{"formula": "TiVC2", "sg": "R-3m", "case": "neutral C vacancy, 28-atom cell, from the pure elements", "xc": "r²SCAN", "E_form [eV]": 0.23}
{"formula": "trigonal Te", "sg": "P3221", "case": "neutral F interstitial, 27-atom cell, from the pure elements", "xc": "LDA", "remark": "doubtful: it includes the strain energy of another functional's geometry", "E_form [eV]": -1.85}
{"formula": "ZrTaC2", "sg": "#123", "case": "O_i^{0}, 32 atoms per supercell, pure elements as reference", "xc": "WC", "remark": "doubtful: it includes the strain energy of another functional's geometry", "E_form [eV]": 1.23}
{"formula": "Li4CuCoO4", "sg": "#10", "case": "Co_Cu^{0}, 40 atoms per supercell, pure elements as reference", "xc": "GGA-PBE", "remark": "doubtful", "E_form [eV]": -0.20}
{"formula": "Al2AsP", "sg": "#115", "case": "O_i^{0}, 32 atoms per supercell, pure elements as reference", "xc": "PBEsol+D3(BJ)", "remark": "doubtful: it includes the strain energy of another functional's geometry", "E_form [eV]": -2.10}
{"formula": "GaAlP2", "sg": "#160", "case": "Al_P^{0} (next to 1 Al and 3 Ga), 28 atoms per supercell, pure elements as reference", "xc": "GGA-PBEsol", "remark": "doubtful: it includes the strain energy of another functional's geometry", "E_form [eV]": 3.49}
{"formula": "Mo4Te3S5", "sg": "P1", "case": "neutral S vacancy (site 5 of 5), 24-atom cell, from the pure elements", "xc": "optB88-vdW", "remark": "doubtful: it includes the strain energy of another functional's geometry", "E_form [eV]": 3.40}
{"formula": "ZnS", "sg": "#8", "case": "Va_S^{0} (site 4 of 7), in the zinc-rich limit, using a cell of 42 atoms", "xc": "r²SCAN", "remark": "doubtful: it includes the strain energy of another functional's geometry", "E_form [eV]": 1.98}
{"formula": "HfWTi2O8", "sg": "#35", "case": "Va_Ti^{0} (site 1 of 2), 24 atoms per supercell, pure elements as reference", "xc": "r²SCAN", "E_form [eV]": 4.80}
{"formula": "fluorite-type CoSi2", "sg": "#225", "case": "Co_Si^{0}, in the silicon-rich limit, using a cell of 24 atoms", "xc": "revPBE", "remark": "doubtful: it includes the strain energy of another functional's geometry", "E_form [eV]": 2.07}
{"formula": "In4Al2As5Sb", "sg": "Cm", "case": "neutral Sb-on-As antisite (site 4 of 5), 36-atom cell, from the pure elements", "xc": "r²SCAN", "E_form [eV]": 0.65}
{"formula": "Ti2HfCN2", "sg": "Cm", "case": "neutral N vacancy (next to 3 Hf and 3 Ti), under -1.5% of biaxial strain in the (11-20) plane, 24-atom cell, from the pure elements", "xc": "PET-MAD-S 1.6 (machine-learned potential)", "E_form [eV]": 3.35}
{"formula": "Mo3VS7Se", "sg": "#8", "case": "Se_S^{0} (site 3 of 7), 24 atoms per supercell, pure elements as reference", "xc": "r2SCAN+rVV10", "remark": "doubtful: it includes the strain energy of another functional's geometry", "E_form [eV]": 0.57}
{"formula": "In3GaAlSb5", "sg": "#160", "case": "Va_In^{0} (site 1 of 3), 40 atoms per supercell, pure elements as reference", "xc": "r2SCAN+D3(BJ)", "remark": "doubtful: it includes the strain energy of another functional's geometry", "E_form [eV]": 2.38}
{"formula": "Sn2GeSiO8", "sg": "#65", "case": "Va_O^{0} (next to 1 Si), 24 atoms per supercell, pure elements as reference", "xc": "WC", "remark": "doubtful: it includes the strain energy of another functional's geometry", "E_form [eV]": 3.31}
{"formula": "BiSb3Te6", "sg": "#8", "case": "Va_Te^{0} (site 4 of 6), 30 atoms per supercell, pure elements as reference", "xc": "LDA", "E_form [eV]": 1.54}